Computed values

formula, system, theory, remark, (3+/+) level relative to the valence band maximum [eV], (3+/+) level's depth below the conduction band minimum [eV]
4H-SiC, interstitial P, r2SCAN with HSE06 band edges, a lower state may be missing; an unsure finite-size correction; the host's gap may be too narrow, 1.09, 2.04